a t-HfO2 (101) slab in vacuum (P42/nmc, 6 cation layers) (indexed on a 3.6 × 3.6 × 5.2 Å cell, with 2 H2O taken up on each face, doped with 2 Al for Hf and 1 O vacancy per 45 Å² cell, dopants in the outermost cation layer at the face with the lower vacuum level before doping) was studied in r²SCAN on r²SCAN+rVV10 geometries (remark: not checked against measurements; includes the doped film's leaving its phase), where its dopant solution energy with corundum Al2O3 and monoclinic HfO2 as reservoirs equals 0.003 eV per Al.
a slab model of the monoclinic ZrO2 (001) surface (P21/c, free-standing, 6 cation layers) (p(2×1), clean surfaces, 1 substitutional Al at Zr sites with 1 F at O sites per 54 Å² cell, dopants in the middle of the film) was studied in r²SCAN+rVV10 (remark: not checked against measurements), where its dopant solution energy per Al atom, referenced to α-Al2O3 and HF consumed and monoclinic ZrO2 and H2O released equals 0.219 eV per Al and its size of the change in the vacuum-level discontinuity caused by doping equals 0.12 eV.